Computed values

Compound & Space group & System & Functional & Remark & Total magnetization of the cell [μ_B] & Highest spin magnetic moment among all atomic sites [μ_B] \\
\hline
NbVO$_5$ & Pnma & point defect H$_\text{O}$ (site 3 of 4), substitution level 1/20 & DFT-r2SCAN & doubtful: the moment doesn't fit the electron count, so bands are partly filled on this k-mesh & 0.833 & 0.130 \\